Relaxed structures from a DFT study of these cases:
- an O vacancy with added N near the interface of amorphous Al2O3 on ZnO(11-20)
- an O vacancy near the interface of amorphous Al2O3 on ZnO(11-20)

They can include metastable forms and reference structures, such as a clean host or a free molecule. Learned potentials proposed many of the starting structures, and made any amorphous part.

A periodic cell (Al50NO138Zn64, charge +1), relaxed in r2SCAN:
253
Lattice="11.2082 0 0 0 10.4233 0 0 0 24.4161" pbc="T T T"
Zn 7.531 2.706 0.268
O 3.944 7.178 0.517
O 9.667 1.751 0.591
Zn 3.827 5.179 0.621
O 7.565 10.069 0.606
Zn 9.556 10.216 0.587
O 7.553 4.61 0.732
Zn 1.865 2.634 0.794
O 1.869 4.633 0.763
O 9.471 7.289 0.84
Zn 1.991 7.926 0.77
Zn 7.639 7.949 0.821
O 1.996 9.826 0.814
Zn 3.74 0.092 0.933
O 3.783 2.099 0.855
Zn 9.311 5.263 0.928
O 6.717 2.097 2.194
Zn 6.724 0.143 2.307
Zn 10.338 2.539 2.255
O 4.728 4.668 2.295
Zn 6.632 5.223 2.269
Zn 4.821 7.822 2.254
O 4.873 9.811 2.335
O 10.376 9.786 2.347
O 1.029 1.979 2.384
Zn 4.879 2.701 2.403
O 10.402 4.536 2.373
O 1.12 7.197 2.432
O 6.678 7.215 2.354
Zn 10.477 7.83 2.429
Zn 1.023 10.416 2.35
Zn 1.031 5.245 2.466
O 3.896 1.981 3.946
O 9.462 1.975 3.924
Zn 7.605 2.637 3.856
O 7.575 4.61 3.929
O 3.904 7.219 3.904
O 7.606 9.802 3.902
Zn 3.895 10.42 3.947
Zn 9.47 -0.001 3.96
Zn 2.02 2.586 3.97
O 2.016 4.566 4.006
Zn 3.864 5.244 3.96
Zn 9.451 5.183 3.991
O 9.479 7.164 3.993
Zn 7.616 7.819 3.965
Zn 2.042 7.851 4.023
O 2.019 9.82 3.98
O 6.698 1.966 5.501
Zn 10.415 2.575 5.536
O 4.833 9.777 5.543
Zn 6.698 10.409 5.542
O 1.075 1.957 5.579
Zn 4.834 2.597 5.564
O 4.806 4.577 5.561
O 10.418 4.554 5.589
Zn 1.073 5.189 5.617
Zn 6.677 5.202 5.557
O 1.089 7.167 5.612
O 6.69 7.177 5.582
Zn 4.828 7.802 5.554
Zn 10.427 7.791 5.593
O 10.412 9.771 5.576
Zn 1.069 10.405 5.588
Zn 7.635 2.551 7.13
O 7.638 9.75 7.143
Zn 3.885 10.387 7.149
O 3.895 1.943 7.166
O 9.503 1.924 7.162
Zn 2.032 2.572 7.178
O 2.019 4.547 7.221
O 7.624 4.531 7.15
Zn 3.889 5.17 7.2
Zn 9.492 5.153 7.221
O 3.899 7.146 7.17
O 9.497 7.133 7.197
Zn 2.035 7.771 7.229
Zn 7.633 7.776 7.204
O 2.018 9.748 7.184
Zn 9.501 10.369 7.226
O 6.718 1.879 8.745
O 4.833 9.728 8.72
O 1.114 1.917 8.797
Zn 4.865 2.524 8.781
Zn 10.446 2.518 8.776
O 4.826 4.504 8.806
O 10.432 4.496 8.829
Zn 6.691 5.157 8.764
O 1.097 7.114 8.847
O 6.713 7.128 8.817
Zn 10.44 7.75 8.801
Zn 4.847 7.758 8.801
O 10.446 9.723 8.841
Zn 6.714 10.314 8.796
Zn 1.097 10.361 8.809
Zn 1.089 5.131 8.856
Zn 7.672 2.489 10.335
O 7.633 4.462 10.322
O 7.709 9.661 10.338
O 9.533 1.817 10.377
O 3.96 1.873 10.4
Zn 2.106 2.529 10.366
Zn 3.906 5.086 10.446
O 3.906 7.057 10.383
O 9.527 7.064 10.386
Zn 2.075 7.736 10.427
O 2.028 9.7 10.393
Zn 3.91 10.308 10.383
O 2.016 4.509 10.475
Zn 9.492 5.075 10.475
Zn 7.624 7.684 10.515
Zn 9.553 10.246 10.549
O 5.017 9.529 11.727
Zn 10.53 2.392 11.94
O 1.207 1.798 11.995
O 6.778 1.8 12.002
Zn 6.75 5.104 12.016
Zn 10.443 7.611 12.037
Zn 4.89 7.673 12.022
Zn 6.761 10.189 12.05
Zn 4.866 2.382 12.101
O 4.862 4.417 12.088
O 10.504 4.366 12.062
Zn 1.16 10.214 12.124
Zn 1.118 5.143 12.182
N 6.747 7.045 12.166
O 1.203 7.176 12.195
O 10.474 9.58 12.225
O 8.001 4.129 13.115
O 9.226 6.547 13.194
O 2.647 9.431 13.215
O 3.739 6.763 13.349
O 7.983 9.351 13.303
O 9.323 1.564 13.388
O 3.589 1.653 13.402
Al 7.752 2.436 13.377
Al 2.048 2.485 13.45
O 2.429 4.228 13.374
Al 9.648 4.837 13.641
Al 4.008 5.012 13.589
Al 7.832 7.598 13.592
Al 2.276 7.755 13.55
Al 9.569 9.93 13.973
Al 3.735 0.058 14.16
O 0.604 2.872 14.355
O 0.194 5.569 14.352
O 5.369 10.089 14.501
O 11.138 0.267 14.587
O 6.763 1.991 14.751
Al 10.399 1.959 14.826
O 4.918 4.224 14.868
O 9.837 8.338 14.935
O 9.536 3.719 15.076
O 1.327 8.121 15.062
Al 11.072 7.09 15.176
Al 6.79 0.243 15.316
Al 1.319 4.355 15.301
O 7.473 7.284 15.291
O 8.586 0.09 15.531
O 2.605 0.296 15.625
O 2.776 5.569 15.688
Al 1.028 9.853 15.68
Al 6.136 3.197 15.889
O 2.475 3.026 15.97
Al 3.785 4.167 16.299
O 4.943 7.708 16.318
O 6.859 4.827 16.355
Al 6.299 6.526 16.436
Al 8.833 7.667 16.456
O 10.233 1.856 16.607
O 10.28 6.622 16.683
Al 10.055 3.605 16.763
Al 3.183 1.564 16.899
O 4.688 2.681 16.924
O 0.398 4.426 16.868
Al 3.458 6.762 16.983
O 6.371 10.39 17.02
Al 9.53 0.23 17.084
O 0.03 9.825 17.194
O 7.257 2.591 17.276
O 4.574 5.399 17.493
Al 5.051 9.123 17.623
O 1.766 6.846 17.73
O 8.963 8.918 17.745
O 3.947 0.076 17.845
O 7.408 6.962 17.776
Al 7.469 4.244 17.881
Al 0.224 5.934 17.991
O 9.198 4.353 18.139
Al 7.013 1.146 18.224
O 2.158 1.599 18.445
O 3.92 7.912 18.451
O 8.697 0.777 18.625
Al 11.086 9.05 18.819
O 2.815 4.162 18.895
Al 7.703 8.302 18.886
Al 1.347 3.062 19.123
Al 4.54 4.51 19.051
O 10.735 7.313 19.135
Al 2.839 0.135 19.201
O 6.31 4.161 19.216
Al 2.383 7.676 19.168
O 6.194 9.212 19.162
O 1.634 9.254 19.321
O 10.895 2.388 19.407
O 0.401 4.753 19.392
Al 9.993 3.951 19.752
O 6.292 1.494 19.92
Al 9.697 1.27 20.101
O 10.397 9.957 20.194
O 8.658 2.793 20.33
Al 6.983 3.131 20.544
O 2.206 6.644 20.5
O 8.188 7.781 20.496
Al 5.721 10.3 20.488
Al 9.824 6.977 20.635
Al 2.373 4.815 20.695
O 3.921 10.324 20.67
O 4.239 4.739 20.795
O 1.797 3.06 20.892
O 9.49 5.248 20.898
O 6.892 4.398 21.809
O 11.047 7.64 21.778
O 6.656 9.678 21.855
O 1.384 0.18 22.046
O 10.134 1.178 21.987
Al 10.886 9.932 21.958
Al 5.309 5.101 22.129
O 5.47 6.863 22.145
Al 7.117 7.808 22.115
Al 1.654 1.984 22.219
Al 1.617 7.102 22.152
O 1.862 5.282 22.386
Al 3.138 10.126 22.35
Al 8.66 4.956 22.492
O 2.938 8.287 22.543
O 3.306 1.591 22.739
O 8.48 6.797 22.782
O 8.779 3.316 23.123
Al 10.117 2.277 23.377
Al 4.586 7.937 23.41
O 10.17 9.228 23.447
O 0.672 2.79 23.505
O 4.643 4.188 23.519
O 6.132 1.588 23.637
O 10.306 5.326 23.593
Al 10.233 7.369 23.553
O 4.521 9.824 23.582
Al 6.367 10.176 23.62
Al 4.562 2.411 23.683
Al 0.851 5.082 23.776
O 6.398 8.262 23.814
O 0.879 6.991 23.924

A periodic cell (Al50NO138Zn64, net moment 1 μB), relaxed in r2SCAN:
253
Lattice="11.2082 0 0 0 10.4233 0 0 0 24.4161" pbc="T T T"
Zn 7.517 2.713 0.264
O 3.936 7.171 0.523
O 9.688 1.74 0.601
Zn 3.825 5.172 0.625
O 7.562 10.064 0.597
Zn 9.555 10.209 0.603
O 7.543 4.622 0.712
Zn 1.862 2.629 0.805
O 1.866 4.628 0.764
Zn 1.985 7.921 0.782
Zn 7.634 7.941 0.822
O 1.992 9.822 0.821
Zn 3.737 0.084 0.942
O 3.78 2.092 0.856
Zn 9.302 5.255 0.949
O 9.47 7.288 0.854
O 6.723 2.092 2.195
Zn 6.73 0.136 2.308
Zn 10.344 2.528 2.27
O 4.725 4.657 2.294
Zn 6.632 5.218 2.264
Zn 4.822 7.817 2.261
O 4.875 9.806 2.342
O 1.038 1.974 2.402
Zn 4.882 2.692 2.405
O 10.406 4.526 2.378
O 1.123 7.187 2.444
O 6.678 7.215 2.359
Zn 10.478 7.823 2.445
O 10.379 9.778 2.358
Zn 1.028 10.409 2.368
Zn 1.033 5.236 2.478
O 9.474 1.966 3.942
Zn 7.614 2.627 3.861
O 7.584 4.599 3.919
O 3.908 7.212 3.909
O 7.61 9.796 3.905
O 3.906 1.971 3.952
Zn 2.028 2.575 3.995
O 2.022 4.555 4.012
Zn 3.869 5.235 3.962
Zn 9.458 5.171 4.005
O 9.485 7.153 4.009
Zn 2.044 7.842 4.038
Zn 7.621 7.811 3.969
O 2.027 9.811 3.995
Zn 3.903 10.41 3.964
Zn 9.477 10.412 3.978
O 6.713 1.954 5.512
Zn 6.69 5.188 5.55
O 1.095 1.949 5.612
Zn 4.847 2.585 5.57
Zn 10.431 2.561 5.558
O 10.433 4.539 5.593
O 4.818 4.566 5.557
Zn 1.086 5.176 5.633
O 1.1 7.156 5.631
O 6.697 7.166 5.588
Zn 4.835 7.794 5.556
Zn 10.436 7.777 5.611
O 4.841 9.768 5.563
O 10.424 9.758 5.589
Zn 1.082 10.395 5.611
Zn 6.708 10.398 5.551
Zn 7.66 2.533 7.138
O 7.648 4.512 7.132
O 3.917 1.933 7.176
O 9.529 1.908 7.194
Zn 2.047 2.555 7.227
O 2.038 4.533 7.229
Zn 9.515 5.133 7.233
Zn 3.9 5.166 7.191
O 3.903 7.144 7.174
O 9.509 7.115 7.222
Zn 7.648 7.761 7.2
O 2.03 9.745 7.211
O 7.647 9.734 7.155
Zn 3.898 10.376 7.175
Zn 9.513 10.352 7.24
Zn 2.034 7.768 7.253
Zn 6.722 5.124 8.744
O 6.751 1.87 8.767
Zn 4.896 2.541 8.771
Zn 10.476 2.495 8.813
O 4.85 4.521 8.797
O 10.468 4.475 8.829
O 6.72 7.102 8.822
Zn 4.85 7.749 8.793
Zn 10.452 7.724 8.83
O 4.853 9.723 8.764
Zn 6.73 10.313 8.804
Zn 1.092 10.361 8.834
O 1.151 1.917 8.867
Zn 1.121 5.119 8.871
O 1.113 7.104 8.877
O 10.444 9.699 8.857
O 7.699 4.418 10.278
O 9.597 1.785 10.44
O 3.992 1.928 10.39
Zn 7.735 2.449 10.357
Zn 3.928 5.129 10.425
O 9.531 7.034 10.431
O 3.934 7.107 10.409
O 7.686 9.621 10.373
O 2.036 9.7 10.405
Zn 3.885 10.367 10.352
Zn 2.121 2.532 10.482
O 2.057 4.521 10.487
Zn 9.56 5.036 10.489
Zn 7.646 7.649 10.46
Zn 2.075 7.736 10.469
Zn 9.564 10.211 10.568
Zn 6.871 5.098 11.933
O 4.908 9.747 11.901
O 6.812 1.795 12.029
Zn 10.644 2.345 12.004
Zn 4.907 7.747 12.026
O 1.32 1.776 12.14
Zn 4.914 2.469 12.054
O 10.55 4.329 12.074
O 4.958 4.497 12.05
Zn 10.461 7.585 12.081
Zn 6.807 10.179 12.094
Zn 1.18 5.08 12.228
N 6.7 7.028 12.233
O 1.22 7.14 12.237
O 10.531 9.569 12.214
Zn 1.201 10.226 12.155
O 8.042 4.111 13.095
O 8.092 9.22 13.191
O 2.67 9.4 13.214
O 9.269 6.499 13.258
O 9.324 1.52 13.416
O 3.753 1.602 13.374
Al 7.774 2.432 13.409
O 2.521 4.16 13.352
O 3.769 6.768 13.379
Al 4.161 10.314 13.496
Al 9.686 4.799 13.649
Al 4.058 5.014 13.552
Al 7.868 7.525 13.642
Al 2.304 7.742 13.578
Al 2.202 2.404 13.736
Al 9.606 9.924 13.915
O 0.594 2.872 14.359
O 0.24 5.519 14.358
O 5.566 9.982 14.428
O 11.118 0.254 14.609
Al 10.416 1.942 14.846
O 6.809 2.003 14.812
O 4.942 4.228 14.846
O 9.948 8.339 14.869
O 9.53 3.698 15.088
Al 11.147 7.051 15.144
O 1.37 8.1 15.089
Al 1.289 4.333 15.332
Al 6.8 0.27 15.38
O 7.532 7.32 15.386
O 8.563 10.388 15.517
O 2.447 0.347 15.737
O 2.738 5.542 15.723
Al 1.004 9.841 15.715
O 2.534 2.982 15.774
Al 6.182 3.222 15.946
Al 3.802 4.154 16.245
O 6.882 4.857 16.268
O 4.974 7.714 16.335
Al 8.993 7.79 16.308
Al 6.299 6.52 16.458
O 10.153 1.814 16.612
O 10.317 6.636 16.648
Al 9.969 3.567 16.799
Al 3.178 1.506 16.859
O 4.673 2.685 16.922
O 0.369 4.348 16.906
Al 3.439 6.744 16.987
O 6.341 0.073 17.064
Al 9.46 0.187 17.092
O 11.1 9.73 17.215
O 7.294 2.744 17.357
O 4.561 5.377 17.47
Al 5.03 9.13 17.627
O 1.733 6.821 17.747
O 8.718 8.791 17.707
O 3.952 0.079 17.872
Al 7.431 4.571 17.933
Al 0.19 5.909 17.999
O 7.195 6.575 18.035
Al 7.026 1.26 18.232
O 9.199 4.434 18.166
O 2.154 1.615 18.433
O 3.881 7.9 18.419
O 8.68 0.741 18.626
O 2.778 4.17 18.878
Al 7.587 8.086 18.892
Al 11.104 9.038 18.871
Al 4.505 4.502 19.042
Al 1.324 3.06 19.108
O 10.689 7.312 19.138
O 6.145 9.108 19.15
Al 2.833 0.157 19.203
O 6.26 4.166 19.242
Al 2.365 7.669 19.163
O 1.634 9.261 19.318
O 10.867 2.393 19.38
O 0.393 4.761 19.433
Al 9.97 3.955 19.764
O 6.287 1.477 19.922
Al 9.683 1.266 20.095
O 10.387 9.954 20.209
O 8.642 2.781 20.326
Al 6.966 3.133 20.53
O 2.184 6.658 20.506
O 8.155 7.734 20.517
Al 5.723 10.261 20.451
Al 2.317 4.818 20.676
Al 9.801 6.962 20.654
O 3.917 10.314 20.668
O 4.188 4.742 20.79
O 1.773 3.045 20.881
O 9.469 5.235 20.925
O 6.87 4.383 21.817
O 11.029 7.629 21.785
O 6.639 9.657 21.844
O 1.379 0.173 22.047
O 10.137 1.183 21.987
Al 10.876 9.938 21.974
Al 5.278 5.087 22.113
Al 7.1 7.788 22.127
Al 1.646 1.981 22.218
O 5.453 6.848 22.154
Al 1.601 7.098 22.161
Al 3.136 10.121 22.348
O 1.825 5.276 22.376
Al 8.637 4.944 22.522
O 2.927 8.282 22.55
O 3.298 1.586 22.735
O 8.467 6.79 22.808
O 8.774 3.301 23.129
Al 10.116 2.274 23.386
Al 4.574 7.93 23.416
O 0.672 2.788 23.509
O 4.621 4.179 23.513
O 10.165 9.223 23.455
O 6.122 1.581 23.637
O 10.296 5.321 23.61
Al 10.223 7.36 23.567
O 4.513 9.818 23.584
Al 6.359 10.17 23.612
Al 4.553 2.403 23.682
Al 0.839 5.074 23.782
O 6.385 8.256 23.818
O 0.873 6.987 23.931

A periodic cell (Al50NO138Zn64, charge +1), relaxed in HSE06:
253
Lattice="11.2082 0 0 0 10.4233 0 0 0 24.4161" pbc="T T T"
Zn 7.549 2.701 0.259
O 3.954 7.169 0.502
O 9.676 1.749 0.566
Zn 3.847 5.167 0.609
O 7.569 10.054 0.593
Zn 9.561 10.213 0.572
O 1.881 4.63 0.734
O 7.569 4.606 0.701
O 3.793 2.09 0.832
Zn 1.875 2.631 0.774
O 9.486 7.283 0.817
Zn 2.006 7.922 0.761
Zn 7.649 7.938 0.831
O 2.008 9.824 0.778
Zn 3.75 0.082 0.925
Zn 9.324 5.254 0.906
O 6.724 2.086 2.187
Zn 10.354 2.532 2.241
Zn 6.731 0.134 2.305
O 10.416 4.531 2.347
O 4.74 4.657 2.279
Zn 6.653 5.205 2.251
Zn 4.841 7.812 2.257
O 4.879 9.803 2.324
O 10.391 9.778 2.319
Zn 1.041 10.408 2.326
O 1.044 1.974 2.361
Zn 4.886 2.69 2.389
Zn 1.043 5.236 2.449
O 1.134 7.189 2.41
O 6.694 7.206 2.353
Zn 10.489 7.824 2.412
O 3.907 1.974 3.935
O 9.475 1.966 3.902
Zn 7.615 2.626 3.851
O 7.59 4.599 3.921
Zn 3.88 5.233 3.95
O 3.922 7.211 3.905
O 7.616 9.793 3.898
Zn 3.909 10.411 3.948
Zn 9.482 10.411 3.936
Zn 2.029 2.578 3.955
O 2.028 4.56 3.986
Zn 9.464 5.173 3.972
O 9.495 7.154 3.972
Zn 2.058 7.842 4.002
Zn 7.628 7.807 3.973
O 2.034 9.812 3.958
O 6.705 1.958 5.498
Zn 10.424 2.569 5.515
Zn 6.691 5.191 5.549
O 4.845 9.771 5.545
O 10.429 9.762 5.55
Zn 6.713 10.399 5.542
O 1.086 1.953 5.566
Zn 4.843 2.591 5.554
O 10.432 4.548 5.57
O 4.816 4.573 5.558
Zn 1.088 5.182 5.602
O 1.111 7.162 5.598
O 6.711 7.17 5.6
Zn 4.85 7.795 5.556
Zn 10.443 7.781 5.572
Zn 1.085 10.398 5.568
O 9.501 1.923 7.141
Zn 7.631 2.547 7.128
O 3.908 1.948 7.168
Zn 2.043 2.57 7.16
O 2.037 4.546 7.211
O 7.624 4.531 7.16
Zn 9.495 5.149 7.193
Zn 3.905 5.175 7.195
O 9.508 7.129 7.182
O 3.942 7.153 7.197
Zn 2.077 7.779 7.194
Zn 7.641 7.766 7.228
O 7.639 9.742 7.16
O 2.04 9.756 7.173
Zn 3.91 10.388 7.152
Zn 9.5 10.367 7.178
Zn 10.447 2.528 8.738
Zn 10.49 7.759 8.743
O 1.118 1.933 8.793
O 6.713 1.876 8.752
Zn 4.867 2.547 8.774
O 4.824 4.531 8.83
O 10.446 4.499 8.806
Zn 1.097 5.144 8.826
Zn 6.696 5.161 8.77
O 1.146 7.122 8.817
Zn 4.873 7.773 8.831
O 4.83 9.743 8.753
O 10.46 9.734 8.796
Zn 6.715 10.307 8.808
Zn 1.108 10.375 8.78
O 6.747 7.138 8.899
Zn 7.659 2.518 10.325
O 7.632 4.477 10.34
O 9.521 1.848 10.357
O 3.941 1.956 10.413
Zn 2.085 2.572 10.352
Zn 9.499 5.083 10.431
O 3.917 7.094 10.441
O 9.669 7.063 10.367
Zn 2.058 7.757 10.398
O 7.712 9.634 10.38
O 2.003 9.722 10.405
Zn 9.54 10.291 10.441
Zn 3.883 10.388 10.37
O 2.006 4.555 10.491
Zn 3.906 5.118 10.458
Zn 7.759 7.649 10.527
O 4.966 9.675 11.782
Zn 10.507 2.392 11.917
O 1.19 1.839 12.004
O 6.749 1.821 11.993
Zn 10.443 7.712 12.012
Zn 6.746 10.207 11.999
Zn 4.84 2.411 12.112
O 10.47 4.356 12.06
O 4.848 4.509 12.149
Zn 6.756 5.057 12.056
Zn 1.071 5.168 12.147
Zn 4.517 7.938 12.109
Zn 1.132 10.256 12.1
O 1.163 7.207 12.222
O 10.386 9.684 12.177
N 7.496 6.856 12.402
O 8.928 6.459 12.945
O 7.982 4.044 13.147
O 2.583 9.442 13.254
O 9.315 1.544 13.408
O 3.551 1.693 13.428
Al 7.715 2.371 13.384
O 2.368 4.288 13.431
O 3.671 6.821 13.423
Al 2.016 2.521 13.455
Al 9.583 4.759 13.618
Al 3.967 5.065 13.648
Al 2.179 7.78 13.6
O 7.749 9.565 13.565
Al 8.053 7.812 13.911
Al 9.56 10.064 13.905
Al 3.688 0.09 14.176
O 0.006 5.629 14.293
O 0.571 2.903 14.359
O 9.785 8.272 14.423
O 11.139 0.285 14.586
O 5.25 10.064 14.644
O 6.746 1.913 14.756
Al 10.386 1.968 14.858
O 4.908 4.234 14.89
O 9.507 3.684 15.091
Al 10.961 7.152 15.122
O 1.229 8.143 15.095
Al 6.836 0.109 15.222
Al 1.305 4.387 15.258
O 7.555 7.246 15.492
O 8.677 0.073 15.579
O 2.554 0.327 15.649
O 2.778 5.591 15.68
Al 1.003 9.884 15.701
Al 6.114 3.13 15.893
O 2.442 3.056 15.984
Al 3.768 4.173 16.308
O 4.966 7.67 16.315
O 6.862 4.763 16.403
O 10.287 1.874 16.643
Al 6.235 6.43 16.551
O 10.266 6.733 16.666
Al 10.077 3.619 16.755
O 0.363 4.53 16.79
Al 8.696 7.454 16.844
Al 3.162 1.581 16.903
O 4.657 2.699 16.937
Al 3.46 6.778 16.98
O 6.436 10.287 16.979
Al 9.547 0.248 17.113
O 11.186 9.785 17.191
O 7.222 2.49 17.272
O 4.598 5.419 17.494
Al 5.057 9.148 17.558
O 1.78 6.853 17.727
O 3.968 0.106 17.826
Al 7.468 4.103 17.898
O 7.329 6.901 17.946
O 8.921 8.861 17.87
Al 0.255 5.948 17.985
O 9.188 4.337 18.114
Al 7.006 1.042 18.225
O 3.912 7.951 18.409
O 2.158 1.595 18.453
O 8.708 0.757 18.636
Al 11.065 9.026 18.832
O 2.829 4.16 18.884
Al 4.553 4.482 19.042
Al 7.632 8.326 19.003
O 10.725 7.282 19.134
Al 2.851 0.124 19.183
Al 1.363 3.054 19.154
O 6.301 4.098 19.212
Al 2.395 7.686 19.161
O 6.159 9.259 19.171
O 0.396 4.725 19.33
O 1.628 9.253 19.287
O 10.912 2.379 19.436
Al 9.996 3.94 19.736
O 6.304 1.468 19.931
Al 9.707 1.262 20.114
O 10.402 9.944 20.198
O 8.659 2.786 20.287
O 2.214 6.64 20.478
Al 5.697 10.309 20.523
Al 6.99 3.097 20.555
O 8.182 7.781 20.553
Al 2.418 4.819 20.703
Al 9.819 6.963 20.657
O 3.903 10.319 20.662
O 4.264 4.748 20.776
O 1.828 3.075 20.898
O 9.5 5.234 20.879
O 6.902 4.378 21.792
O 11.059 7.627 21.762
O 6.647 9.659 21.857
O 1.388 0.177 22.032
O 10.133 1.166 21.974
Al 10.892 9.931 21.958
Al 5.329 5.085 22.124
Al 1.625 7.102 22.139
Al 1.67 1.974 22.21
O 5.483 6.844 22.152
Al 7.12 7.787 22.153
O 1.884 5.291 22.371
Al 3.135 10.115 22.353
Al 8.684 4.939 22.488
O 2.951 8.278 22.518
O 3.318 1.574 22.721
O 8.498 6.772 22.776
O 8.802 3.301 23.082
Al 10.132 2.273 23.361
Al 4.592 7.928 23.406
O 10.177 9.216 23.427
O 0.685 2.763 23.483
O 4.649 4.165 23.492
Al 10.247 7.361 23.545
O 6.139 1.572 23.615
O 10.331 5.318 23.568
O 4.529 9.809 23.567
Al 6.371 10.163 23.621
Al 4.573 2.392 23.67
Al 0.871 5.102 23.762
O 6.404 8.248 23.816
O 0.893 6.994 23.9
